compound; space group; theory; formation energy [eV per atom]
orthorhombic TiGeO4; #65; rSCAN; -2.60